the reaction CHCH(O)CHC* + O* → CCHCH(C)O* + OH* on Ru(0001) / rev-vdW-DF2 / C–H distance in the transition state, breaking bond: 1.51 Å / forming H-O bond distance at the TS: 1.29 Å / magnitude of the imaginary frequency at the transition state in the rigid-slab approximation: 1647 cm⁻¹ / net Bader charge on the adsorbate in the activated complex: -1.98 e / zero-point energy correction to the forward activation energy: -0.15 eV